Simulation summary

[HSE06] Sr2AgMg [Amm2]: enthalpy of formation = -0.14 eV per atom
[HSE06] Sc3O4Br [P4/mmm]: calculated bandgap energy = 3.04 eV
[r2SCAN] CdHg₅Te₆ [P3m1], -1.6% strain applied along the [0001] axis: mean transverse strain ε_trans = 0.489 %
[TPSS] dimagnesium tricarbide [Pnnm]: average volume per atom = 12.7 Å³ per atom
[GFN1-xTB (tight binding)] GaAl₂P₂As [I-4m2]: average volume per atom = 21.8 Å³ per atom
[PBEsol] Ag₂B₂SeTe₃ [C2] (remark: without LO-TO splitting): maximum zone-center phonon frequency (no LO-TO splitting) = 556 cm⁻¹
[r²SCAN+D3(BJ)-ATM] SiSO [I212121]: calculated bandgap energy = 3.95 eV
[r2SCAN] RbSnGaF₆ [P1] (remark: doubtful): average volume per atom = 16.2 Å³ per atom
[r2SCAN] Ca₂AuSb [Fm-3m]: average volume per atom = 26.4 Å³ per atom
[r2SCAN] KAlO2 [C2]: enthalpy of formation = -2.61 eV per atom [experiment: KAlO2 (Pbca): formation enthalpy -1141 kJ/mol (298 K)]
[PBEsol] CaTiPd₂ [P4/mmm]: enthalpy of formation = -0.58 eV per atom
[rMS-RPBEl] CuSiSO2 [Pmc21], at 2 GPa (remark: doubtful: the k-mesh, or the interpolation on it, may be too coarse): magnetic moment per atom = 0.08 μ_B/atom